Calculated properties

According to r2SCAN, the Ti<sub>4</sub>N<sub>3</sub> (100) surface in Pm-3m has an E<sub>surf</sub> of 1.56 J m-2.

According to r2SCAN+rVV10, the BaK<sub>4</sub>I<sub>6</sub> (001) surface in Cmcm has an E<sub>surf</sub> of 0.25 J m-2.

According to r2SCAN+rVV10, the ZrHf<sub>2</sub>O (31-1) surface in Cc has an E<sub>surf</sub> of 2.28 J m-2.

According to r2SCAN, the Ga<sub>2</sub>Sr<sub>3</sub>O<sub>6</sub> (0001) surface in R-3c (remark: perhaps lowered by a distortion) has an E<sub>surf</sub> of 1.04 J m-2.

At the r2SCAN+rVV10 level, the PtKSb<sub>2</sub> (01-15) surface in R3m shows an E<sub>surf</sub> of 0.59 J m-2.

At the r2SCAN+rVV10 level, the In<sub>3</sub>Os (101) surface in P4<sub>2</sub>/mnm (remark: may be polar) shows an E<sub>surf</sub> of 1.41 J m-2.

According to r2SCAN+rVV10, the chalcopyrite SnZnP<sub>2</sub> (102) surface in I-42d has an E<sub>surf</sub> of 1.01 J m-2.

According to r2SCAN, the Mn<sub>3</sub>SiC (01-12) surface in R-3m (remark: perhaps lowered by a distortion) has an E<sub>surf</sub> of 1.64 J m-2.

According to r2SCAN+rVV10, the (100) surface of Nb5Se8 in C2/m has an E<sub>surf</sub> of 0.22 J m-2.

According to r2SCAN, the AlZn<sub>2</sub>AgO<sub>4</sub> (010) surface in Pmn2<sub>1</sub> has an E<sub>surf</sub> of 0.94 J m-2.

According to r2SCAN, the Zr<sub>8</sub>C<sub>3</sub>N<sub>2</sub> (20-1) surface in C2/m has an E<sub>surf</sub> of 1.79 J m-2.

According to r2SCAN+rVV10, the TiHf<sub>3</sub>Ca<sub>4</sub>O<sub>12</sub> (001) surface in I4mm (remark: may be polar) has an E<sub>surf</sub> of 2.45 J m-2.

According to r2SCAN+rVV10, the InNbHf<sub>2</sub> (010) surface in Cmcm has an E<sub>surf</sub> of 2.01 J m-2.

At the r2SCAN level, the CoFe<sub>4</sub>SiB<sub>2</sub> (111) surface in I4/mcm shows an E<sub>surf</sub> of 2.37 J m-2.

At the r2SCAN level, the (110) surface of Ga16Al16SbAs31 in Fmm2 shows an E<sub>surf</sub> of 1.33 J m-2.

According to r2SCAN, the NiMo<sub>3</sub> (210) surface in Pm-3n (NSP calculation) has an E<sub>surf</sub> of 2.98 J m-2.

At the r2SCAN level, the LaRbSiS<sub>4</sub> (100) surface in Pnma shows an E<sub>surf</sub> of 0.16 J m-2.

At the r2SCAN level, the (11-1) surface of HgAu4Ge2S7 in Cc shows an E<sub>surf</sub> of 0.16 J m-2.

According to r2SCAN, the elpasolite YNaCs<sub>2</sub>F<sub>6</sub> (111) surface in Fm-3m has an E<sub>surf</sub> of 0.41 J m-2.

At the r2SCAN+rVV10 level, the In<sub>32</sub>AuHg<sub>7</sub>Se<sub>24</sub> (-111) surface in P1 shows an E<sub>surf</sub> of 0.44 J m-2.

At the r2SCAN level, the Cu<sub>2</sub>Pt<sub>3</sub>Ba (10-11) surface in P6/mmm shows an E<sub>surf</sub> of 1.49 J m-2.

According to RPBE, the Al<sub>2</sub>Co<sub>3</sub>Fe (110) surface in P4/mmm has an E<sub>surf</sub> of 1.98 J m-2.

According to r2SCAN+rVV10, the (001) surface of TlAuBr4 in C2/c has an E<sub>surf</sub> of 0.23 J m-2.

According to r2SCAN, the N-Nb<sub>2</sub>O<sub>5</sub> (20-1) surface has an E<sub>surf</sub> of 0.74 J m-2.

At the r2SCAN level, the (210) surface of Mg2SnGeN4 in Pmn21 shows an E<sub>surf</sub> of 1.74 J m-2.

At the r2SCAN level, the CdNa (111) surface in Fd-3m shows an E<sub>surf</sub> of 0.34 J m-2.

According to PBEsol, the RuZrSi (11-21) surface in P-62m has an E<sub>surf</sub> of 2.23 J m-2.

According to r2SCAN+rVV10, the In<sub>2</sub>TaTi<sub>3</sub>C<sub>2</sub> (10-10) surface in P3m1 has an E<sub>surf</sub> of 2.19 J m-2.

According to r2SCAN+rVV10, the Sn<sub>2</sub>Ti<sub>5</sub>N<sub>3</sub> (10-14) surface in R-3m has an E<sub>surf</sub> of 1.65 J m-2.

At the r2SCAN level, the MgSrAs<sub>2</sub>O<sub>7</sub> (10-4) surface in P2<sub>1</sub>/c shows an E<sub>surf</sub> of 0.74 J m-2.

According to r2SCAN, the (112) surface of MnFe3Al4 in P4/mmm has an E<sub>surf</sub> of 1.90 J m-2.

According to r2SCAN+rVV10, the BiGdSrBaO<sub>6</sub> (110) surface in P-1 has an E<sub>surf</sub> of 1.21 J m-2.